Calculated properties

With transition-state theory on rev-vdW-DF2//r2SCAN+rVV10, we obtain for the reaction O-Si(SiCl3)Cl2* + H2O → O-SiCl2(OH)* + SiHCl3 (co-reactant's ligand exchange; following O-H* + Si2Cl6 → O-Si(SiCl3)Cl2* + HCl; the grafted Si is bonded to one O of the surface; SiCl3 = trichlorosilyl) on α-cristobalite SiO2(101) with 4.9 single silanols per nm² (1.63 nm² cell) (remark: r2SCAN+rVV10 missed its lab check on barriers; a higher saddle may lie on the way; other bonds change too) a log10 of the number of barrier crossings per second per free site from the gas at 1 Torr and 100 °C of -12.1, a log10 of the number of barrier crossings per second per free site from the gas at 1 Torr and 200 °C of -9.2, a log10 of the number of barrier crossings per second per free site from the gas at 1 Torr and 300 °C of -7.3, a log10 of the number of barrier crossings per second per free site from the gas at 1 Torr and 400 °C of -5.9, a base-10 logarithm of the forward reaction rate constant (s⁻¹) from the adsorbed complex at 100 °C of -9.1 and a base-10 logarithm of the forward reaction rate constant (s⁻¹) from the adsorbed complex at 200 °C of -4.6.